Simulation summary

ZrTaIr2Si2 (space group P21/m), Ge_Si defect (9-fold site), sublattice concentration 1/8 by GGA-PBEsol => DOS within ~0.4 eV of E_F 0.479 states/eV per atom
RuCoCu (space group P-3m1), (10-10)-oriented surface, film 6.7 angstroms in thickness by GGA-PBEsol => magnetic moment 0.59 μ_B/atom
Co2Ag5Al (space group P4mm) by EAM (force field) => Θ_D (elastic) 286.7 K
Sc4GeAs2Se (space group P2/m), Ti_Sc defect (next to 3 As, 1 Ge and 2 Se), dopant: Ti, 6.25% by HSE12s => DOS within ~0.4 eV of E_F 0.172 states/eV per atom
Li2ScSbS4 (space group P2/m) by GGA-PBEsol => enthalpy of formation -1.26 eV atom⁻¹
Y6VO12 (space group R-3), neutral Cu interstitial, 38-atom cell by GGA-PBEsol => spin polarization near the Fermi level -77.68 %, maximum spin magnetic moment on a single atom 0.554 μB
KBiSSe (space group R3m) by HSE => a 4.196 Å, cell parameter along the c axis 22.73 Å, density 5.163 g cm⁻³, mean nearest-neighbour distance 2.968 Å, shortest nearest-neighbor distance 2.864 Å
PdNiAuIn2 (space group P3m1) by GGA-PBEsol => volume per atom 17.7 Å^3/atom
BaAuSb (space group P63/mmc), Y_Ba defect, sublattice concentration 1/8 by GGA-PBEsol => calculated energy gap between occupied and unoccupied states 0.000 eV
Ba3SrNb2O9 (space group P-3m1) by LAK => calculated largest E_g near the Fermi energy 3.588 eV, calculated energy gap between occupied and unoccupied states 3.588 eV
Cd2Hg3ZnS6 (space group P3m1) by r²SCAN => a 4.109 Å, cell parameter along the c axis 20.28 Å
Nb2RhS6 (space group C2/m) by r2SCAN+D3(BJ) => volume per atom 19.0 Å^3/atom